DFT results

## low-cristobalite SiO2 (101) facet terminated by single silanols at 4.9/nm², C atom (bonded to 3 H and Al; C-Al 1.99 Å; one of 2 alike) of intact adsorbed AlMe3, coverage = 0.61/nm2
r2SCAN ΔSCF on r2SCAN+rVV10 geometries results
remark: not checked against measurements
C 1s core-electron binding energy shift (ΔCEBE) relative to C attached to 3 H and Al in an isolated Al(CH3)3 molecule: -0.91 eV
C 1s XPS binding energy shift due to initial-state effects, relative to C attached to 3 H and Al in trimethylaluminum (TMA) vapor: -0.13 eV
final-state (screening) part of the C 1s shift (relative to C bonded to 3 H and Al in gaseous AlMe3): -0.78 eV

## alpha-Al2O3 (#167), silicon incorporated on the aluminum sublattice adjacent to carbon incorporated on the aluminum sublattice (Si_Al–C_Al), charge +2, atom: C with 3 O at 1.30 Å, part of the defect
PBEsol ΔSCF on r2SCAN geometries results
remark: such values missed their lab check; less sure, as charge may have moved towards the hole
C 1s XPS chemical shift vs. C on the Al site (q = +1): 0.35 eV

## (2×2)-O/Ru(0001) (0.25 ML, hcp hollow), C atom (bonded to 2 H, C and Ru; one of 2 alike) of intact adsorbed tricarbonyl(2,3-dimethylbutadiene)ruthenium, coverage = 0.99/nm2
RPBE ΔSCF on r2SCAN+rVV10 geometries results
remark: not checked against measurements; at best metastable, as a reacted form is lower
core-level C 1s binding-energy shift (relative to C bonded to 2 H, C and Ru in gaseous Ru(dmbd)(CO)3, after adding the adsorbate-free surface's work function): -0.99 eV

## adsorbate-free Mo(110), C atom (bonded to H and 2 C) of intact adsorbed Pt(MeCp)Me3, coverage = 0.89/nm2
PBEsol ΔSCF on r2SCAN+rVV10 geometries results
remark: not checked against measurements; partly dissociated, with a bond stretched by over 18%
core-level C 1s binding-energy shift (relative to C bonded to H, 2 C and Pt in gaseous Pt(MeCp)Me3, 1.43, 1.43 and 2.33 Å from its heavy neighbours, after adding the adsorbate-free surface's work function): -1.54 eV